{"compound": "B3 AlSb", "system": "Na_Al defect, [defect] = 1×10²⁰ cm⁻³, q = -2, ignoring scattering from mobile carriers", "method": "PBEsol (partly with r2SCAN force constants) + T-matrix and Boltzmann transport", "remark": "the same calculation in r2SCAN missed its lab check on dopants that give free carriers; rough, as an atom is too loosely held to be harmonic", "⟨τph-def⁻¹⟩ at 0.5 THz (mass difference only) [ns⁻¹]": 9e-05, "⟨τph-def⁻¹⟩ at 1 THz (mass difference only) [ns⁻¹]": 0.0020, "⟨τph-def⁻¹⟩ at 1.5 THz (mass difference only) [ns⁻¹]": 0.029, "⟨τph-def⁻¹⟩ at 2 THz (mass difference only) [ns⁻¹]": 0.11, "⟨τph-def⁻¹⟩ at 3 THz (mass difference only) [ns⁻¹]": 0.045}
{"compound": "diamond-cubic Ge", "system": "Ni_Ge defect, N_defect = 1E+20 cm-3, zero defect charge", "method": "PBEsol (partly with r2SCAN force constants) + T-matrix and Boltzmann transport", "remark": "the same calculation in r2SCAN missed its lab check; rough, as its electronic state depends on the k-points; the host's gap nearly or wholly closes in this functional; rough, as an atom is too loosely held to be harmonic; the force constants are rough", "⟨τph-def⁻¹⟩ at 0.5 THz (mass difference only) [ns⁻¹]": 0.00051, "⟨τph-def⁻¹⟩ at 1 THz (mass difference only) [ns⁻¹]": 0.0095, "⟨τph-def⁻¹⟩ at 1.5 THz (mass difference only) [ns⁻¹]": 0.081, "⟨τph-def⁻¹⟩ at 2 THz (mass difference only) [ns⁻¹]": 0.63, "⟨τph-def⁻¹⟩ at 3 THz (mass difference only) [ns⁻¹]": 1.6, "⟨τph-def⁻¹⟩ at 4 THz (mass difference only) [ns⁻¹]": 0.34}
{"compound": "wurtzite ZnO", "space_group": "P6₃mc, #186", "system": "Pt_Zn defect, neutral defect with 2 unpaired electrons, Pt moved off its site, 1 × 10²⁰ defects per cm³", "method": "r2SCAN + T-matrix and Boltzmann transport", "remark": "this method missed its lab check; leaves out scattering by the defect's spin or reorientation; rough, as an atom is too loosely held to be harmonic", "⟨τph-def⁻¹⟩ at 1.5 THz (mass difference only) [ns⁻¹]": 9.8, "⟨τph-def⁻¹⟩ at 2 THz (mass difference only) [ns⁻¹]": 82, "⟨τph-def⁻¹⟩ at 3 THz (mass difference only) [ns⁻¹]": 29, "⟨τph-def⁻¹⟩ at 4 THz (mass difference only) [ns⁻¹]": 26}